| Crystal | Case | Theory | Remark | Base-10 logarithm of the per-site forward rate constant in s⁻¹ at 200 °C and unit coverages | Base-10 logarithm of the per-site forward rate constant in s⁻¹ at 300 °C and unit coverages | Base-10 logarithm of the per-site forward rate constant in s⁻¹ at 400 °C and unit coverages | log10 of the reverse rate coefficient in s⁻¹ per surface site at 300 °C, for unit coverages of the reacting species |
|---|---|---|---|---|---|---|---|
| MeC(NMe)2* + H$_2$O* → MeC(NMe)(NHMe)* + OH* on Ru(10$\bar{1}$1) | HMe-amd: N,N'-dimethylacetamidine, Me-amd: N,N'-dimethylacetamidinate | harmonic transition-state theory on r²SCAN+rVV10//rev-vdW-DF2 | the same calculation in rev-vdW-DF2 missed its lab check on barriers | 6.0 | 6.8 | 7.5 | 5.1 |
| reaction Mo((CH3)3CN)2* + O* → Mo(CH3C(CH2)(CH3)N)((CH3)3CN)* + OH* on Mo(111) | - | harmonic transition-state theory on r²SCAN+rVV10//rev-vdW-DF2 | the same calculation in rev-vdW-DF2 missed its lab check on barriers | 3.4 | 5.0 | 6.2 | 8.9 |